A surface Rh atom (bonded to 9 Rh, and to Cl and Al of the adsorbate; 0.1 Å above the adsorbate-free surface's top heavy atom) beside intact adsorbed AlMeCl2 on bare Rh(111) (coverage 1.01 per nm²) was studied in PBEsol ΔSCF on r²SCAN+rVV10 geometries (remark: its lab check passed, but had no case like this), where its Fermi-referenced Rh 3d5/2 XPS binding energy calibrated to a single measured peak equals 306.98 eV and its rhodium 3d5/2 core-electron binding energy shift (ΔCEBE) from the same level in the substrate equals -0.24 eV.